Computed values

Calculations on the Nb3LiO5F6 (101) surface (No. 15) with DFT (r2SCAN) yield a surface formation energy of 0.3 J m⁻².
With r2SCAN+rVV10, we obtain for the Ac3NaGeTe3 (100) surface (No. 221) a surface formation energy of 0.5 J m⁻².
Calculations on the Hg2Si3S8 (001) surface (No. 81) with r2SCAN+rVV10 (remark: may be polar) yield a surface formation energy of 1.3 J m⁻².
Calculations on the (013) surface of Cs2WO4 (Pnma) with DFT (r2SCAN) yield a surface formation energy of 0.2 J m⁻².
With DFT (r2SCAN), we obtain for the AgGeSbSe3 (010) surface (No. 14) a surface formation energy of 0.1 J m⁻².
Calculations on the YCa3O4 (100) surface (No. 12) with DFT (r2SCAN) yield a surface formation energy of 0.8 J m⁻².
With r2SCAN+rVV10, we obtain for the TaCsF6 (10-10) surface (No. 148) a surface formation energy of 0.2 J m⁻².
With DFT (r2SCAN), we obtain for the TiNiTl2O6 (11-2) surface (No. 14) a surface formation energy of 0.9 J m⁻².